DFT results

crystal; space group; case; functional; result
Ti3SrBa2O9; Cmmm; -; rigid-ion Morse (force field); bulk modulus B 164 GPa
Ni3PdGe4; Pm; -3% uniaxial deformation along [100], cell otherwise fixed; DFT (LDA); calculated bandgap 0.00 eV